{"formula": "SiH3(ads) → SiH2(ads) + H(ads) on Si-terminated tetragonal MoSi2(112)", "xc": "RPBE//rev-vdW-DF2", "remark": "not checked against measurements", "ΔE_r (each adsorbed species calculated separately) [eV]": -0.20}
{"formula": "AlH3* + ScI3* -> AlH3I* + ScI2* on Al/Sc-terminated Al3Sc (111)", "xc": "rev-vdW-DF2", "remark": "this method puts whole depositions too far uphill; a pose with a barely broken bond is lower", "ΔE_r (each adsorbed species calculated separately) [eV]": 1.48}
{"formula": "cyclo[C(CHCH)CCCHCH]_ads → cyclo[C(CHC)CCCHCH]_ads + H_ads at the ruthenium (10-15) surface", "xc": "RPBE//rev-vdW-DF2", "remark": "not checked against measurements", "ΔE_r (each adsorbed species calculated separately) [eV]": -0.32}
{"formula": "bare TiN(100)", "case": "reaction AlMe2(OiPr) → C5H12AlO* + H* (by C-H scission, on the surface's metal atoms; AlMe2(OiPr) = isopropoxodimethylaluminium), 1.16 nm² cell", "xc": "rev-vdW-DF2//r²SCAN+rVV10", "remark": "not checked against measurements", "ΔE_r for forming the adsorbed products from the non-interacting reactants [eV]": -1.21}
{"formula": "bare Ir(111)", "case": "reaction F* + SiF3* → SiF4 (ligand's removal by a reducing agent's fragment; following SiF4 → SiF3* + F*; the grafted Si is bonded to one Ir of the surface), 1.02 nm² cell", "xc": "RPBE//r²SCAN+rVV10", "remark": "not checked against measurements", "ΔE_rxn (separated products) [eV]": -1.18, "reaction energy to the adsorbed products, before desorption [eV]": -0.94, "desorption energy of the gas-phase product [eV]": -0.23}
{"formula": "amorphous WO3 slab with a surface OH density of 4.1 per nm², modeling the native oxide on tungsten", "case": "reaction HfCp2Cl2 → Hf(C5H5)2Cl* + Cl* (HfCp2Cl2 = dichlorobis(cyclopentadienyl)hafnium), supercell area of 1.46 nm²", "xc": "HSE06-D3(BJ)//r²SCAN+rVV10", "remark": "not checked against measurements; one patch of a glass that a learned potential made", "ΔE_r for forming the adsorbed products from the non-interacting reactants [eV]": -1.04}
{"formula": "amorphous HfO2 with 6.7 OH per nm²", "case": "reaction O-H* + Hf(MeCp)2Me2 → O-Hf(MeCp)Me2* + MeCpH (Hf(MeCp)2Me2 = dimethylbis(methylcyclopentadienyl)hafnium) at a full inhibitor layer of butanethiol (bound by BuSH + OH* → C4H9S* + H2O; 3.3 per nm²), less one molecule per cell,, 1.19 nm² cell", "xc": "r²SCAN+rVV10", "remark": "not checked against measurements; one patch of a glass that a learned potential made; the separated products may be too high", "overall energy change of reaction from isolated reactants to isolated products [eV]": -0.34}
{"formula": "a-Si3N4 slab terminated by NH2 (4.3 nm⁻²) and NH (4.3 nm⁻²)", "case": "reaction [C2H3O2]* + Hf(OtBu)4 → OtBu* + [C2H3O2]Hf(OtBu)3 (Hf(OtBu)4 = tetrakis(tert-butoxo)hafnium) at a full inhibitor layer of acetic acid (bound by AcOH + NH2* → C2H3O2* + NH3; 4.3 per nm²), supercell area of 1.16 nm²", "xc": "ωB97M-V//r²SCAN+rVV10", "remark": "not checked against measurements; its edge-sharing tetrahedra may be unusually reactive; one patch of a glass that a learned potential made; the slab has a lower form", "ΔE_r for forming the adsorbed products from the non-interacting reactants [eV]": -0.86, "overall energy change of reaction from isolated reactants to isolated products [eV]": -0.11}
{"formula": "fluorinated wurtzite ZnO(0001), with 5.6 bridging F per nm²", "case": "etch step *ZnF2 + *O + HF(g) + H2O(g) → *ZnF2-F + *O-H + H2O(g) (HF splitting its H-F bond over ZnF2 and O, with H2O as the proton's relay), cell area 1.08 nm²", "xc": "rev-vdW-DF2//r²SCAN+rVV10", "remark": "not checked against measurements; other bonds change too; the polar slab has an unscreened field; the product isn't quite the equation's", "ΔE_r from isolated reactants to desorbed products [eV]": -0.57, "reaction energy from the separated reactants to the adsorbed products, before desorption [eV]": -1.58, "desorption energy of the volatile product [eV]": 1.02}
{"formula": "surface reaction CH3C_ads → CH2C_ads + H_ads on single-crystal Pt(111)", "xc": "rev-vdW-DF2", "remark": "not checked against measurements", "ΔE_r (each adsorbed species calculated separately) [eV]": 0.35}
{"formula": "the reaction CH2CO* → CH2C* + O* on Mo(110)", "xc": "rev-vdW-DF2", "remark": "not checked against measurements", "ΔE_r (each adsorbed species calculated separately) [eV]": -1.58}
{"formula": "hydroxylated m-ZrO2(-111) with 4.5 × 10¹⁴ bridging OH/cm²", "case": "reaction O-H* + MoO2Cl2 → O-MoO2Cl* + HCl at a full inhibitor layer of butylphosphonic acid (bound by BuPO3H2 + OH* → PC4H10O3* + H2O; 4.5 per nm²), less one molecule per cell,, supercell area of 1.33 nm²", "xc": "HSE06-D3(BJ)//r²SCAN+rVV10", "remark": "not checked against measurements; the reference layer relaxed to a lower form", "overall energy change of reaction from isolated reactants to isolated products [eV]": 0.31}
{"formula": "H/AlN(0001)", "case": "reaction GaCH3(g) + H* → GaH(CH3)* (insertion in a surface bond) at a surface Al atom, θ(H) = 3/4, in-plane cell area 1.00 nm²", "xc": "rev-vdW-DF2//r²SCAN+rVV10", "remark": "not checked against measurements; other bonds change too", "product energy referenced to the separated reactants [eV]": -2.43}
{"formula": "amorphous SiO2 with 4.1 OH per nm²", "case": "reaction Ru(chd)(CO)3 → Ru(chd)(CO)2* + CO (Ru(chd)(CO)3 = tricarbonyl(1,3-cyclohexadiene)ruthenium) at a full inhibitor layer of (dimethylamino)trimethylsilane (bound by SiMe3(NMe2) + H* → SiC3H9* + C2H7N; 2.8 per nm²), 1.45 nm² cell", "xc": "HSE06-D3(BJ)//r²SCAN+rVV10", "remark": "not checked against measurements; a product has no bond to the surface, and might desorb; one patch of a glass that a learned potential made; the slab has a lower form", "overall energy change of reaction from isolated reactants to isolated products [eV]": 1.52}
{"formula": "surface dissociation step Ni(CH2CHCH2)* + * → Ni(CH2CHCH)* + H* on Ni/Si-terminated NiSi(111)", "xc": "RPBE//rev-vdW-DF2", "remark": "this method puts whole depositions too far uphill", "ΔE_r (each adsorbed species calculated separately) [eV]": -0.03}
{"formula": "cyclo[C(CH2)CHCHCHCH]_ads → cyclo[C(CH)CHCHCHCH]_ads + H_ads at the rhodium (211) surface", "xc": "r²SCAN+rVV10//rev-vdW-DF2", "remark": "not checked against measurements; the slab's lower magnetic state isn't used", "ΔE_r (each adsorbed species calculated separately) [eV]": 0.23}
{"formula": "otherwise H-covered Si(001)-2×1", "case": "reaction SiH2Cl* → SiH* + HCl(g) (elimination from an adsorbed fragment; the group's Cl leaves with one of its own H atoms) at the two atoms of one dimer (Ge-SiH2Cl and Ge-H), 2.36 nm² cell", "xc": "ωB97M-V//r²SCAN+rVV10", "remark": "not checked against measurements", "ΔE_rxn (separated products) [eV]": 2.84, "reaction energy to the adsorbed products, before desorption [eV]": 2.65, "desorption energy of the gas-phase product [eV]": 0.20}
{"formula": "dissociation of adsorbed BH2OC(CH3)(CHC(CH3)(O)) into acac* and BH2* on Ni(111)", "case": "acac: acetylacetonate", "xc": "rev-vdW-DF2", "remark": "not checked against measurements", "ΔE_r (each adsorbed species calculated separately) [eV]": 0.32}
{"formula": "SiH2Cl(ads) → SiHCl(ads) + H(ads) on Si-terminated tetragonal WSi2(112)", "xc": "rev-vdW-DF2", "remark": "not checked against measurements", "ΔE_r (each adsorbed species calculated separately) [eV]": -0.41}
{"formula": "Si2N2O with an amorphous structure", "case": "reaction Si-O + HBr → Si-Br + H-O of one molecule with one Si-O bond, one site selected for a low-lying transition state and product, d(Si–O) = 1.63 Å, ∠Si–O–Si = 120°, attacked Si with 3 O and 1 N neighbors, leaving O with 2 Si", "xc": "PBE0-D3(BJ) on r²SCAN+rVV10 geometries", "remark": "the same calculation in r2SCAN+rVV10 missed its lab check on reaction energies; a learned potential made the glass; the attacked bond doesn't fully break", "energy change on reaction, starting from the free gas and the gas-free glass (negative when favoured) [eV]": -0.35}
{"formula": "elementary step SiH2N(CH3)2* + * → N(CH3)2* + SiH2* on Si-terminated Mo3Si(110)", "xc": "RPBE//rev-vdW-DF2", "remark": "not checked against measurements", "ΔE_r (each adsorbed species calculated separately) [eV]": 0.32}
{"formula": "the reaction SiClN(CH3)2* → N(CH3)2* + SiCl* on Si-terminated PtSi(011) (axes b < a < c)", "xc": "RPBE//rev-vdW-DF2", "remark": "not checked against measurements", "ΔE_r (each adsorbed species calculated separately) [eV]": -0.14}
{"formula": "amorphous Ta2O5 film surface with an areal OH density of 4.7/nm²", "case": "reaction O-H* + Ru(tmm)(CO)3 → O-Ru(CO)3(tmm·H)* (Ru(tmm)(CO)3 = tricarbonyl(trimethylenemethane)ruthenium) at a full inhibitor layer of bis(dimethylamino)dimethylsilane (bound by SiMe2(NMe2)2 + H* → SiC4H12N* + C2H7N; 3.1 per nm²), less one molecule per cell,, supercell area of 1.27 nm²", "xc": "HSE06-D3(BJ)//r²SCAN+rVV10", "remark": "not checked against measurements; one patch of a glass that a learned potential made; the slab has a lower form", "ΔE_r for forming the adsorbed products from the non-interacting reactants [eV]": -0.30}
{"formula": "organosilicate glass (SiCOH) with CH2 as a quarter of its bridges (modelled as Si32C16O48H32)", "case": "reaction Si-C + H2 → Si-H + H-C of one molecule with one Si-C bond, at one 1.88 Å bond picked as typical, with the attacked Si bonded to 2 O and 2 C, and the leaving C to 2 H and 2 Si at angles of 107°, 108° and 118° to the bond", "xc": "r²SCAN+rVV10", "remark": "this method missed its lab check on reaction energies; the glass is a bond-switching model", "energy change on reaction, starting from the free gas and the gas-free glass (negative when favoured) [eV]": 0.39}
{"formula": "reaction of adsorbed Al(N(CH3)2)2 with adsorbed IrF6 to give adsorbed Al(N(CH3)2)2F and IrF5 on the Al/Ir-terminated (110) surface of IrAl", "xc": "r²SCAN+rVV10//rev-vdW-DF2", "remark": "this method puts whole depositions too far uphill; the surface itself rearranges", "ΔE_r (each adsorbed species calculated separately) [eV]": -2.79}
{"formula": "reaction Al(CH3CH(CH2)CH3)2(Cp)* → Al(CH3CH(CH2)CH3)(Cp)* + CH3CH(CH2)CH3* on Al-terminated γ-TiAl(110)", "xc": "r²SCAN+rVV10//rev-vdW-DF2", "remark": "this method puts whole depositions too far uphill; the slab's lower magnetic state isn't used", "ΔE_r (each adsorbed species calculated separately) [eV]": -0.52}
{"formula": "porous organosilicate glass (SiCOH) with a CH3:Si ratio of 2:3 (Si27C18O45H54 model)", "case": "reaction Si-O + HBr → Si-Br + H-O of one molecule with one Si-O bond, attack at the Si of one SiO4 unit, 1.61 Å bond taken as typical, leaving O shared by 2 Si with a bridging angle of 143°", "xc": "rev-vdW-DF2 on r²SCAN+rVV10 geometries", "remark": "the same calculation in r2SCAN+rVV10 missed its lab check on reaction energies; the glass is a bond-switching model", "energy change on reaction, starting from the free gas and the gas-free glass (negative when favoured) [eV]": 0.41}
{"formula": "reaction (Cp)* → CHCHCHCHCH* on Si-terminated TaSi2(10-12)", "xc": "r²SCAN+rVV10//rev-vdW-DF2", "remark": "not checked against measurements", "ΔE_r (each adsorbed species calculated separately) [eV]": -0.23}
{"formula": "surface reaction Mo(NH2)(HI)I(ads) → Mo(NH2)I(ads) + HI(ads) on Mo/N-terminated β-Mo2N(001)", "xc": "optB88-vdW//rev-vdW-DF2", "remark": "this method puts whole depositions too far uphill; the program warned about an electronic state", "ΔE_r (each adsorbed species calculated separately) [eV]": -0.07}
{"formula": "the reaction SiCl2CH3* → SiClCH3* + Cl* on Si-terminated C49-TiSi2(021) (axes a < c < b)", "xc": "optB88-vdW//rev-vdW-DF2", "remark": "not checked against measurements", "ΔE_r (each adsorbed species calculated separately) [eV]": -0.41}
{"formula": "Al2O3 with an amorphous structure", "case": "reaction Al-O + CH3OH → Al-OCH3 + H-O of one molecule with one Al-O bond, minimum encountered when sampling such bonds", "xc": "PBE0-D3(BJ) on r²SCAN+rVV10 geometries", "remark": "the same calculation in r2SCAN+rVV10 missed its lab check on reaction energies; a learned potential made the glass; the search is unsure in glasses with a metal; the attacked bond doesn't fully break", "energy change on reaction, starting from the free gas and the gas-free glass (negative when favoured) [eV]": -0.22}
{"formula": "reaction Ni(tmeda)* → Ni* + tmeda* on Al/Ni-terminated NiAl(110)", "case": "tmeda: tetramethylethylenediamine", "xc": "RPBE//rev-vdW-DF2", "remark": "this method puts whole depositions too far uphill", "ΔE_r (each adsorbed species calculated separately) [eV]": 0.83}